DFT results

According to LAK on r²SCAN geometries, an O atom (bonded to 2 In and 1 Ga at 1.86 to 2.17 Å) in In-Ga-Zn oxide (amorphous, 2:1:2 metal atomic ratio) (pristine structure from quench run 5) (remark: such values missed their lab check; a learned potential made the glass) has a ¹⁷O C_Q of 5.04 MHz.

At the r²SCAN+rVV10 level, the band of the torsion of OH bonded to Si (one mode per cell) at the reacting site after the step O-HfCl3* + MeNH2 → O-HfCl2(NHMe)* + HCl (earlier: HfCl4 binds at O-H and loses Cl as HCl) on α-cristobalite SiO₂(101) surface with 4.9 single silanol groups per nm² (1.6 nm² per periodic cell) (remark: not checked against measurements; the product may have lower forms) shows an I_IR per cell (E ⊥ surface) of 1.0 km/mol.

According to r2SCAN, an O atom (bonded to 2 In and 1 Zn; to 3 In and 1 Ga without the defect; 3.50 Å from the defect) at an O vacancy holding one H (charge -1; as H on metal; the missing O was bonded to 1 In, 1 Ga and 1 Zn; nearest metals Ga at 1.6 Å, In at 1.9 Å, Zn at 1.9 Å, Ga at 3.2 Å and In at 3.5 Å) in amorphous InGaZnO4 (cooled at 3 K/ps) (remark: such values missed their lab check; a learned potential made the glass; metals trap two of the electrons, and in HSE06 such forms are almost never as stable as charge +1; includes a lasting rearrangement of the glass) has a ¹⁷O C_Q of 3.55 MHz and an asymmetry η_Q of the quadrupole coupling tensor of 0.39.

At the HSE06 level, Hf_Si-Oᵢ in beta-silicon nitride in #176 (M_tot = 0 μ_B at q = 0, M_tot = 1 μ_B at q = -1) (remark: a lower electronic state was found; one charge is never the lowest (negative U); such values missed their lab check) shows a ΔE_rel at q = 0, initial geometry q = -1 of 2.68 eV and a ΔE_rel at q = -1, initial geometry q = 0 of 2.93 eV.

According to r2SCAN, an O atom (bonded to 4 In; 3.11 Å from the defect) at an O vacancy holding two H (charge 0; as two H on metals; the missing O was bonded to 3 In; nearest metals In at 1.8 Å, In at 2.3 Å, In at 2.4 Å, In at 3.1 Å and In at 3.3 Å) in a-InZnO (In:Zn = 5:1) (remark: not checked against measurements; a learned potential made the glass; with the core hole its sign may differ) has an initial-state chemical shift of the O 1s binding energy from its mean in the defect-free film of 0.32 eV and an O 1s binding energy shift in the initial-state approximation, relative to the same atom without the defect of 0.19 eV.

At the optB88-vdW//rev-vdW-DF2 level, atomically adsorbed hydrogen on F-covered Mo₃Si(110) (Si-terminated, initial F coverage 14.8 per nm²) (slab cell with a surface area of 1.35 nm²) (remark: the same calculation in rev-vdW-DF2 missed its lab check on clean surfaces; the surface itself rearranges; the layer rearranges into a lower form than its reference; may include a further rebuilding of the surface) shows a formation energy E_f with respect to gaseous H₂ of -0.19 eV and an adsorption energy relative to that on the clean surface (positive = destabilized) of -0.16 eV.

According to harmonic transition-state theory on RPBE//rev-vdW-DF2, the reaction NiCp(NO)* + O* → Ni(NO)* + cyclo[CH(O)CHCHCHCH]* on Ni(111) (remark: a ligand is bound by another atom than usual; the barrier may be too low, as DFT didn't follow the whole path; only an estimate, as no saddle converged) has a log10 of the reverse rate coefficient in s⁻¹ per surface site at 300 °C, for unit coverages of the reacting species of 3.0.

According to r²SCAN-D4/SMD//B3LYP-D4 with no outer waters, the aqueous conversion of [Fe(CH2N5)(OH)(H2O)4] (octahedral, quintet, ligand bound by 1 ring N) to [Fe(CH2N5)(OH)(H2O)3] (trigonal bipyramidal, quintet, ligand bound by 1 ring N) (balanced by liquid water; ligand, in any protonation state: 5-aminotetrazolate) (remark: not checked against measurements) has a ΔG° at 25 °C of -12.2 kJ/mol.

At the optB86b-vdW level, an AbC BcA-stacked parallel bilayer of CdI₂-structured ZnBr₂ on ZrS₂ (site order bottom to top, uppercase = anion, coherently strained layers) (remark: not checked against measurements) shows a theoretical electronic band gap of 1.19 eV.

At the PBEsol ΔSCF on HSE06 geometries level, an O atom (bonded to 1 Si at 1.58 Å and 1 Hf at 2.07 Å with an angle of 97°; 4.7 Å from the defect's centre; 0.5 Å into the amorphous SiO2 from the interface) at an O vacancy (charge -2; 3.0 Å into the orthorhombic Hf0.5Zr0.5O2 from the interface) in a stack of orthorhombic Hf0.5Zr0.5O2(100) on amorphous SiO2 (remark: atoms' shifts narrowly missed their lab check; one small model of the interface; the alloy is an ordered stand-in; includes this model's interface dipole) shows a ΔE_B(O 1s) relative to the mean defect-free o-Hf₀.₅Zr₀.₅O₂ line of -0.45 eV, an initial-state contribution to the O 1s core-level shift, referenced to the mean line in defect-free orthorhombic Hf₀.₅Zr₀.₅O₂ of -1.23 eV and a total minus initial-state O 1s binding-energy shift, both referenced to the average inside orthorhombic Hf₀.₅Zr₀.₅O₂ without the defect of 0.78 eV.

According to r²SCAN+rVV10 + transition-state theory with a kT/h prefactor, an O vacancy near the interface of SiO₂ on Si₀.₅Ge₀.₅(001) at the in-plane lattice constant of Si (5.7 Å into the amorphous SiO2 from interface 1, total charge 0, reaction: Si-Si + H2 → Si-H + H-Si) (remark: one path at one site in one model; not checked against measurements) has a log10 of the ZPE-corrected reverse rate constant in s⁻¹ at 125 °C of -28.3 and a log10 of the ZPE-corrected reverse rate constant in s⁻¹ at 400 °C of -11.2.

At the r²SCAN+rVV10//rev-vdW-DF2 level, (CH₃)₃CNH₂* → (CH₃)₃CNH* + H* on Mo(110) precovered with 1.7 C₆H₆/nm² (slab cell with a surface area of 1.75 nm²) (remark: the same calculation in rev-vdW-DF2 missed its lab check on clean surfaces' barriers; any barrier to entering the layer is left out) shows an E_TS − E(gas-phase reactant) of -0.52 eV.

At the HSE06 level, interstitial F in amorphous In-Zn oxide (In:Zn = 2:1) (at a site where it rests at charge -1 as a fluoride ion, with F bonded to Zn at 2.07 Å, In at 2.12 Å, Zn at 2.49 Å, Fermi level at the conduction band minimum, against ½F2) (remark: a learned potential made the glass; not checked against measurements; one site in one model; includes a lasting rearrangement of the glass) shows a defect formation energy, q = -1 of -3.08 eV.

According to r²SCAN+rVV10, a C atom (in C4H10AlO; bonded to 3 H and C; 0.6 Å above the adsorbate-free surface's top heavy atom) of the adsorbed product of the step O-H* + AlMe2(OiPr) → O-AlMe(OiPr)* + CH4 on chlorinated α-Al2O3(0001), with 5.1 terminal Cl and 5.1 bridging OH per nm² (coverage 0.73 per nm²) (remark: the product may have lower forms) has a shortest C–H bond of 1.09 angstrom, a distance from C to its farthest bonded H neighbor of 1.10 angstrom and a C–C bond length of 1.51 angstrom.

According to r²SCAN with semicore states, an O atom (bonded to 2 In and 1 Ga at 1.84 to 2.17 Å) in a-InGaO (In:Ga = 1:1) (pristine structure from quench run 5) (remark: such values missed their lab check; a learned potential made the glass) has a ¹⁷O C_Q of 6.20 MHz.

At the RPBE//rev-vdW-DF2 level, the reaction Ru(Me-amd)2(CO)2* → Ru(Me-amd)(CO)2* + Me-amd* on Ru/Si-terminated CsCl-type RuSi(110) (Me-amd: N,N'-dimethylacetamidinate) (remark: the path may rise further; only an estimate, as no saddle converged; the reactant is unbound in this method, so this means little) shows an energy barrier for the surface reaction from the adsorbed initial state of 0.69 eV.

At the ωB97M-V/SMD//B3LYP-D4 level, the second transition state in the aqueous cleavage of the Ge-F bond of Ge(OH)3-F by F⁻ (3 further explicit waters, etchant at 1 mol/L, associative path; at this point: Ge-F breaks) shows a Wiberg bond index of the Ge–F bond to the leaving group of 0.09, an IAO atomic charge at the Ge centre of 1.80 e and an IAO partial charge of the leaving fluorine atom of -0.66 e.

At the r²SCAN+rVV10 level, the reaction Mg-O + HCl → Mg-Cl + H-O of one molecule with one Mg-O bond in MgSiO₃ (amorphous) (at one 3.71 Å bond picked for a low transition state, with the attacked Mg bonded to 5 O, and the leaving O to 2 Si and 1 Mg at angles of 66°, 116° and 143° to the bond, in the product) (remark: a learned potential made the glass; other bonds change too; the molecule falls apart with no barrier; the attacked bond doesn't fully break) shows a distance between the attacked Mg and the leaving O of 3.12 angstrom, a Mg–Cl distance (attacked atom to the molecule's Cl) of 2.57 angstrom, an interatomic distance between the reacting molecule's Cl and the migrating H of 3.45 angstrom and a r(leaving O···transferred H) of 1.09 angstrom.

According to PBEsol, Na_Be-V_Be in wurtzite beryllium oxide in #186 (at the global minimum of its migration energy profile) (remark: the pair may not be bound; not checked against measurements) has a lowest eigenvalue of the elastic dipole tensor in charge state -3, with the Fermi level at the VBM (positive for lattice expansion) of 11.2 eV, an intermediate principal component of the defect elastic dipole in charge state -3, Fermi energy at the valence-band maximum, positive for a defect that expands the host of 32.9 eV and a largest principal elastic dipole component, q = -3, Fermi level referenced to and set at the VBM (positive sign for lattice dilation) of 33.4 eV.

At the LAK on r²SCAN geometries level, an O atom (bonded to 1 In and 3 Zn; 2.81 Å from the defect) at an O vacancy with one H 4.8 Å away (charge -1; as H on metal; the missing O was bonded to 1 In and 2 Zn; the metals nearest to the vacant site are In at 1.4 Å, Zn at 2.0 Å, Zn at 2.5 Å, Zn at 3.1 Å and Zn at 3.3 Å) in In-Ga-Zn oxide (amorphous, 1:1:2 metal atomic ratio) (remark: such values missed their lab check; a learned potential made the glass; metals trap two of the electrons, and in HSE06 such forms are almost never as stable as charge +1; the sign means little, as η is near 1) shows a ¹⁷O C_Q of 1.43 MHz.

According to DD-r²SCAN, Zn_Al-Hᵢ in wurtzite aluminum nitride (M_tot = 1 μ_B at q = -1, M_tot = 0 μ_B at q = -2) (remark: one charge is never the lowest (negative U); the pair isn't bound at some charges; such barriers missed their lab check, and real ones can be far lower) has a classical barrier to electron trapping by the defect in charge state -1, from configuration-coordinate curves of 0.38 eV, a Marcus barrier for electron capture in charge state -1 of 0.54 eV and a non-radiative hole-capture barrier by Marcus theory, starting from charge state -2 of 0.59 eV.

According to r2SCAN, V at the fcc Cu Σ5 (310)[001] symmetric tilt GB (most open Cu substitutional site, solute coverage 1/0.81 nm⁻²) (remark: this method missed its lab check) has a ΔE_seg (bulk Cu substitutional reference, negative = exothermic segregation) of -0.65 eV.

According to r²SCAN ΔSCF on r²SCAN+rVV10 geometries, a Si atom (in Br3Si; bonded to 3 Br, and to O of the surface) of reacted SiBr4 (split into Br3Si (on O and Zr) and Br (on Zr)) on bare m-ZrO₂(-111) surface (areal coverage of 0.75 per square nanometer) (remark: its lab check passed, but had no case like this; other products may be lower) has a Si 2p3/2 binding energy (referenced to the vacuum level of the adsorbate-free surface, calibrated to one measured line) of 108.51 eV.

According to ωB97M-V/C-PCM//B3LYP-D4, the aqueous cleavage of the Ge-Si bond of Ge(SiH3)3-SiH3 (a cluster model of SiGe) by F⁻ with NH4⁺ (3 further explicit waters, etchant at 1 mol/L, its parts already together, direct path with no adduct) (remark: this method missed its lab check; a lower path may exist; ωB97M-V's barriers for Ge and SiGe are far above those from measured etch rates) has a free energy of activation ΔG_act (25 °C, max. rise from reactants or any prior minimum) of 196.8 kJ/mol and a log10 of the Eyring rate constant per bond (s⁻¹) at 25 °C and 1 M preassociated etchant of -21.7.